Task: estimate the DFT (PBEsol) result for CrRh3 [Pm-3m].
Answer: orbital moment of the most magnetic element -0.001 μB

Task: estimate the DFT-LDA result for RhPtNiGa [F-43m] (+1.5% biaxial strain in the (110) plane).
Answer: orbital moment of the most magnetic element 0.040 μB, energy relative to the unstrained cell 6.373 meV/atom and mean in-plane stress, positive in tension 5.096 GPa

Task: estimate the DFT (r2SCAN) result for HfMnCoPt [Pmmm] (on the lattice of VMnCoPt) (remark: doubtful).
Answer: orbital moment of the most magnetic element 0.004 μB

Q: What does DFT (PBEsol) give for VMnIrRh [Pmmm] (+3% biaxial strain parallel to (001)) (remark: doubtful)?
A: The orbital moment of the most magnetic element is 0.033 μB, the energy relative to the unstrained cell is 28.03 meV/atom and the mean in-plane stress, positive in tension is 10.74 GPa.

Q: What does DFT (PBEsol) give for Mn$_{3}$Sn [Fm-3m] (ε = -4.5% along [001], all other strain components zero) (remark: not the ground state; doubtful)?
A: The orbital moment of the most magnetic element is 0.021 μB, the energy relative to the unstrained cell is -120.4 meV/atom and the uniaxial stress, positive in tension is -2.922 GPa.

Q: What does DFT (PBEsol) give for WFe$_{2}$Ni [P4/mmm] (-0.8% biaxial strain parallel to (001))?
A: The orbital moment of the most magnetic element is 0.035 μB, the energy relative to the unstrained cell is 1.490 meV/atom and the mean in-plane stress, positive in tension is -2.941 GPa.

Task: estimate the DFT (PBEsol) result for FeRu$_{2}$Rh [I-4m2] (remark: not the ground state).
Answer: orbital moment of the most magnetic element 0.067 μB

Q: What does DFT (PBEsol) give for inverse Heusler Fe$_{2}$CoSi?
A: The orbital moment of the most magnetic element is 0.030 μB.

Q: What does DFT (PBEsol) give for iron palladium [Pmma]?
A: The orbital moment of the most magnetic element is 0.068 μB.

Q: What does DFT-LDA give for Y$_{2}$Co$_{5}$Sb$_{2}$ [P4/mmm]?
A: The orbital moment of the most magnetic element is 0.059 μB, the Poisson's ratio (Hill average) is 0.406, the longitudinal speed of sound in a polycrystal is 4.484 km/s, the transverse speed of sound in a polycrystal is 1.782 km/s and the elastic Debye temperature is 238.2 K.

Task: estimate the WC result for Co$_{3}$Ga [Pm-3m] (+2% biaxial strain parallel to (001)).
Answer: orbital moment of the most magnetic element 0.097 μB

Task: estimate the DFT (PBEsol) result for Heusler MnCo$_{2}$Ge.
Answer: orbital moment of the most magnetic element 0.015 μB

Task: estimate the DFT (PBEsol) result for TiCoNi$_{2}$ [P4/mmm] (+2% biaxial strain parallel to (001)).
Answer: orbital moment of the most magnetic element 0.030 μB, energy relative to the unstrained cell 8.105 meV/atom and mean in-plane stress, positive in tension 5.668 GPa

Task: estimate the rVV10 result for FeRh4ZnSn2 [P4/mmm] (remark: not the ground state).
Answer: orbital moment of the most magnetic element 0.102 μB, Poisson's ratio (Hill average) 0.346, longitudinal speed of sound in a polycrystal 4.885 km/s, transverse speed of sound in a polycrystal 2.369 km/s and elastic Debye temperature 316.6 K

Q: What does DFT (PBEsol) give for L21 ZrCo$_{2}$Ga (-1% biaxial strain parallel to (001))?
A: The orbital moment of the most magnetic element is 0.015 μB, the energy relative to the unstrained cell is 2.286 meV/atom and the mean in-plane stress, positive in tension is -2.473 GPa.

Task: estimate the DFT (r2SCAN) result for MnCo2Al3 [P4/mmm] (remark: doubtful).
Answer: orbital moment of the most magnetic element 0.018 μB

Task: estimate the r²SCAN+rVV10 result for MnPt$_{2}$PdCo$_{2}$ [P4mm] (remark: doubtful).
Answer: orbital moment of the most magnetic element 0.012 μB

Q: What does DFT-LDA give for MnFe$_{3}$Al$_{4}$ [P4/mmm]?
A: The orbital moment of the most magnetic element is 0.049 μB, the Poisson's ratio (Hill average) is 0.255, the longitudinal speed of sound in a polycrystal is 7.575 km/s, the transverse speed of sound in a polycrystal is 4.344 km/s and the elastic Debye temperature is 638.7 K.

Task: estimate the DFT (PBEsol) result for ZrRuMnAl [F-43m] (-0.8% uniaxial strain parallel to [001]).
Answer: orbital moment of the most magnetic element 0.067 μB, energy relative to the unstrained cell 0.511 meV/atom and uniaxial stress, positive in tension -1.361 GPa

Q: What does DFT (PBEsol) give for TaRhCoZn [F-43m]?
A: The orbital moment of the most magnetic element is 0.018 μB.

Q: What does DFT (r2SCAN) give for FeIr$_{2}$Rh [I-4m2] (remark: doubtful)?
A: The orbital moment of the most magnetic element is 0.078 μB.

Q: What does DFT (PBEsol) give for FeNi$_{2}$Ga [P4/mmm] (P = 7.5 GPa)?
A: The orbital moment of the most magnetic element is 0.082 μB.

Task: estimate the DFT (PBEsol) result for CoIr2Zn [P4mm].
Answer: orbital moment of the most magnetic element 0.051 μB, shear modulus (Hill average) 125.7 GPa, Young's modulus (Hill average) 321.6 GPa, elastic constant C11 475.5 GPa, elastic constant C12 111.0 GPa and elastic constant C13 193.3 GPa

Q: What does DFT-LDA give for MnAuNiAl [Pmmm] (on the lattice of MnRhNiAl)?
A: The orbital moment of the most magnetic element is 0.012 μB.

Task: estimate the DFT (PBEsol) result for gamma′-AlCo$_{3}$ (+3% biaxial strain parallel to (001)).
Answer: orbital moment of the most magnetic element 0.081 μB, energy relative to the unstrained cell 0.890 meV/atom and mean in-plane stress, positive in tension -0.456 GPa

Task: estimate the DFT-LDA result for CoAg$_{2}$Cu$_{2}$ [I4/mmm].
Answer: orbital moment of the most magnetic element 0.108 μB, Poisson's ratio (Hill average) 0.370, longitudinal speed of sound in a polycrystal 4.769 km/s, transverse speed of sound in a polycrystal 2.169 km/s and elastic Debye temperature 311.1 K

Task: estimate the DFT-LDA result for MnFe$_{2}$Si [Fm-3m] (biaxially strained by +2% in the (001) plane, cell otherwise fixed).
Answer: orbital moment of the most magnetic element 0.020 μB, energy relative to the unstrained cell 13.92 meV/atom and mean in-plane stress, positive in tension 10.61 GPa

Q: What does DFT (PBEsol) give for MnPdNiGa [I-4m2] (-1% biaxial strain parallel to (001))?
A: The orbital moment of the most magnetic element is 0.025 μB, the energy relative to the unstrained cell is 1.610 meV/atom and the mean in-plane stress, positive in tension is -2.095 GPa.

Task: estimate the DFT (PBEsol) result for CoNi [P4/nmm].
Answer: orbital moment of the most magnetic element 0.070 μB

Task: estimate the DFT (PBEsol) result for B2 MnPd [Pm-3m] (-2.4% biaxial strain in the (001) plane) (remark: not the ground state).
Answer: orbital moment of the most magnetic element 0.008 μB and mean in-plane stress, positive in tension 1.266 GPa

Task: estimate the DFT (r2SCAN) result for dicobalt boride [I4/mcm] (biaxially strained by +2.4% in the (001) plane, cell otherwise fixed) (remark: doubtful).
Answer: orbital moment of the most magnetic element 0.040 μB, energy relative to the unstrained cell 19.58 meV/atom and mean in-plane stress, positive in tension 14.09 GPa

Q: What does DFT-LDA give for CoIr [P3m1]?
A: The orbital moment of the most magnetic element is 0.093 μB.